{"formula": "tetragonal AgCuAl", "sg": "I4mm", "xc": "DFT-PBEsol", "elastic tensor component C13 [GPa]": 109.9, "elastic tensor component C33 [GPa]": 172.9, "elastic tensor component C44 [GPa]": 81.83, "Poisson's ratio (Voigt–Reuss–Hill average)": 0.387}
{"formula": "trigonal AlAsSnSe", "sg": "P3m1", "xc": "optB88-vdW", "elastic tensor component C13 [GPa]": 15.25, "elastic tensor component C33 [GPa]": 28.84, "elastic tensor component C44 [GPa]": 12.02, "Poisson's ratio (Voigt–Reuss–Hill average)": 0.245}
{"formula": "rhombohedral Sc2NO", "sg": "R-3m", "xc": "DFT-PBEsol", "elastic tensor component C13 [GPa]": 110.1, "elastic tensor component C33 [GPa]": 365.1, "elastic tensor component C44 [GPa]": 147.6, "direction-averaged Drude plasma frequency [eV]": 5.889, "intraband plasma frequency ωp (E ∥ ab) [eV]": 6.146, "Drude plasma energy ħω_p along the c axis [eV]": 5.337}
{"formula": "trigonal SrMg5As4", "sg": "P-3m1", "xc": "DFT-PBEsol", "elastic tensor component C13 [GPa]": 28.34, "elastic tensor component C33 [GPa]": 91.44, "elastic tensor component C44 [GPa]": 31.83, "Poisson's ratio (Voigt–Reuss–Hill average)": 0.267, "aggregate compressional wave velocity VP [km/s]": 5.018, "transverse sound velocity vt of the polycrystalline aggregate [km/s]": 2.828}
{"formula": "ScLiSe2", "sg": "P-3m1", "xc": "DFT-PBEsol", "elastic tensor component C13 [GPa]": 17.12, "elastic tensor component C33 [GPa]": 86.82, "elastic tensor component C44 [GPa]": 27.89, "Poisson's ratio (Voigt–Reuss–Hill average)": 0.215, "aggregate compressional wave velocity VP [km/s]": 4.649, "transverse sound velocity vt of the polycrystalline aggregate [km/s]": 2.801}
{"formula": "trigonal SrCa2S3", "sg": "P-3m1", "xc": "DFT-PBEsol", "elastic tensor component C13 [GPa]": 38.08, "elastic tensor component C33 [GPa]": 100.6, "elastic tensor component C44 [GPa]": 47.32, "Poisson's ratio (Voigt–Reuss–Hill average)": 0.228, "aggregate compressional wave velocity VP [km/s]": 5.989, "transverse sound velocity vt of the polycrystalline aggregate [km/s]": 3.554}
{"formula": "tetragonal Zr2CuSn", "sg": "P4/mmm", "xc": "DFT-HSE06", "elastic tensor component C13 [GPa]": 97.98, "elastic tensor component C33 [GPa]": 154.2, "elastic tensor component C44 [GPa]": 83.57, "Poisson's ratio (Voigt–Reuss–Hill average)": 0.339, "aggregate compressional wave velocity VP [km/s]": 4.612, "transverse sound velocity vt of the polycrystalline aggregate [km/s]": 2.274}
{"formula": "tetragonal AgHg2GaS4", "sg": "I-42m", "xc": "HISS+SOC", "elastic tensor component C13 [GPa]": 59.53, "elastic tensor component C33 [GPa]": 81.71, "elastic tensor component C44 [GPa]": 30.45, "Poisson's ratio (Voigt–Reuss–Hill average)": 0.356, "aggregate compressional wave velocity VP [km/s]": 3.924, "transverse sound velocity vt of the polycrystalline aggregate [km/s]": 1.857}
{"formula": "rhombohedral Ga4Al2BP7", "sg": "R3m", "xc": "DFT-PBEsol", "elastic tensor component C13 [GPa]": 46.74, "elastic tensor component C33 [GPa]": 196.0, "elastic tensor component C44 [GPa]": 47.39, "Poisson's ratio (Voigt–Reuss–Hill average)": 0.258, "calculated Vickers hardness (empirical relation) [GPa]": 7.943, "aggregate compressional wave velocity VP [km/s]": 6.785}
{"formula": "rhombohedral ordered PbZr0.5Hf0.5O3", "sg": "R3m", "xc": "DFT-PBEsol", "elastic tensor component C13 [GPa]": 85.29, "elastic tensor component C33 [GPa]": 190.0, "elastic tensor component C44 [GPa]": 48.60, "Poisson's ratio (Voigt–Reuss–Hill average)": 0.310, "aggregate compressional wave velocity VP [km/s]": 4.865, "transverse sound velocity vt of the polycrystalline aggregate [km/s]": 2.555}
{"formula": "hexagonal BaNiCu", "sg": "P-6m2", "xc": "SG4", "elastic tensor component C13 [GPa]": 32.06, "elastic tensor component C33 [GPa]": 74.11, "elastic tensor component C44 [GPa]": 24.48, "direction-averaged Drude plasma frequency [eV]": 3.637, "intraband plasma frequency ωp (E ∥ ab) [eV]": 3.993, "Drude plasma energy ħω_p along the c axis [eV]": 2.791}
{"formula": "tetragonal TaGa2Al", "sg": "I-4m2", "xc": "DFT-PBEsol", "elastic tensor component C13 [GPa]": 61.42, "elastic tensor component C33 [GPa]": 290.7, "elastic tensor component C44 [GPa]": 94.16, "direction-averaged Drude plasma frequency [eV]": 2.212, "intraband plasma frequency ωp (E ∥ ab) [eV]": 2.303, "Drude plasma energy ħω_p along the c axis [eV]": 2.019}
{"formula": "Y2GaTe", "sg": "R-3m", "xc": "DFT-PBEsol", "elastic tensor component C13 [GPa]": 52.04, "elastic tensor component C33 [GPa]": 104.5, "elastic tensor component C44 [GPa]": 56.95, "direction-averaged Drude plasma frequency [eV]": 3.386, "intraband plasma frequency ωp (E ∥ ab) [eV]": 3.778, "Drude plasma energy ħω_p along the c axis [eV]": 2.417}
{"formula": "rhombohedral ordered In0.6Ga0.2Al0.2P", "sg": "R3m", "xc": "DFT-PBEsol", "elastic tensor component C13 [GPa]": 40.85, "elastic tensor component C33 [GPa]": 143.8, "elastic tensor component C44 [GPa]": 32.49, "Poisson's ratio (Voigt–Reuss–Hill average)": 0.282, "calculated Vickers hardness (empirical relation) [GPa]": 5.606, "aggregate compressional wave velocity VP [km/s]": 5.370}
{"formula": "rhombohedral HgAl4Sb4S", "sg": "R3m", "xc": "DFT-r2SCAN", "elastic tensor component C13 [GPa]": 30.17, "elastic tensor component C33 [GPa]": 108.6, "elastic tensor component C44 [GPa]": 25.60, "Poisson's ratio (Voigt–Reuss–Hill average)": 0.274, "aggregate compressional wave velocity VP [km/s]": 4.421, "transverse sound velocity vt of the polycrystalline aggregate [km/s]": 2.465}
{"formula": "Rb2CaCl2I2", "sg": "I4/mmm", "xc": "DFT (LDA)", "elastic tensor component C13 [GPa]": 7.38, "elastic tensor component C33 [GPa]": 37.28, "elastic tensor component C44 [GPa]": 4.14, "Poisson's ratio (Voigt–Reuss–Hill average)": 0.304, "aggregate compressional wave velocity VP [km/s]": 3.054, "transverse sound velocity vt of the polycrystalline aggregate [km/s]": 1.620}